Simulation summary

Ga5AlN6 [R3, No. 146] by PET-OMat-S (machine-learned potential) => elastic stiffness c44 100.8 GPa, ν_VRH 0.226, hardness (Vickers, empirical estimate) 17.34 GPa
ZnSiN2 [R3m, No. 160] by MACE-MPA-0 (machine-learned potential) => elastic stiffness c44 68.52 GPa
WSn3S8 [R-3m, No. 166] by MACE-MPA-0 (machine-learned potential) => elastic stiffness c44 17.95 GPa, ν_VRH 0.242
Hg4ZnSeTe4 [R3m, No. 160] by PET-OMat-S (machine-learned potential) => elastic stiffness c44 13.75 GPa
Hf3TiC2N2 [P4mm, No. 99] by PET-OMAD-S (machine-learned potential) => elastic stiffness c44 136.0 GPa
ScGa3O6 [R3] by SevenNet-0 (machine-learned potential) => elastic stiffness c44 64.02 GPa, highest zone-center phonon frequency of the computed cell 639.8 cm⁻¹, ν_VRH 0.331, aggregate compressional wave velocity VP 7.211 km s⁻¹, polycrystalline shear wave velocity 3.625 km s⁻¹, θD from the mean sound velocity 552.2 K
CuOsO3 [R-3c, No. 167] by SevenNet-0 (machine-learned potential) => elastic stiffness c44 44.12 GPa
Ni3Al5 [P4/mmm, No. 123] by EAM (force field) (remark: doubtful: it relaxed to a cell whose proportions differ from the given one's by over 8%) => elastic stiffness c44 49.88 GPa, ν_VRH 0.321
Li2HgI4 [P-42m, No. 111] by PET-OMat-S (machine-learned potential) => elastic stiffness c44 7.41 GPa, highest zone-center phonon frequency of the computed cell 281.4 cm⁻¹, ν_VRH 0.312, aggregate compressional wave velocity VP 1.929 km s⁻¹, polycrystalline shear wave velocity 1.008 km s⁻¹, θD from the mean sound velocity 99.43 K
Cd2Zn2TeSe3 [R3m] by MACE-MPA-0+D3(BJ) (machine-learned potential) => elastic stiffness c44 11.68 GPa, highest zone-center phonon frequency of the computed cell 218.7 cm⁻¹, ν_VRH 0.363, aggregate compressional wave velocity VP 3.482 km s⁻¹, polycrystalline shear wave velocity 1.615 km s⁻¹, θD from the mean sound velocity 180.2 K
RhNiAl2 [P4/mmm, No. 123] by PET-OMat-S (machine-learned potential) => elastic stiffness c44 111.0 GPa, ν_VRH 0.313, aggregate compressional wave velocity VP 6.223 km s⁻¹, polycrystalline shear wave velocity 3.245 km s⁻¹, θD from the mean sound velocity 461.9 K
Al6Ga2Te2Se3S3 [P3m1] by PET-OMat-S+D3(BJ) (machine-learned potential) => elastic stiffness c44 9.27 GPa, highest zone-center phonon frequency of the computed cell 453.4 cm⁻¹, alloy formation enthalpy from the P3m1 parent compounds Ga8Te2Se3S3 and Al8Te2Se3S3 6.459 meV atom⁻¹